Computed values

CoIr3 (C2/m, no. 12), (001) surface plane, top layer Co, then Ir and, on the other side, top layer Ir, then Ir and Ir; r2SCAN; mean surface excess energy per unit area: 2.93 J/m2; mean tensile surface stress averaged over in-plane directions: 1.6 N/m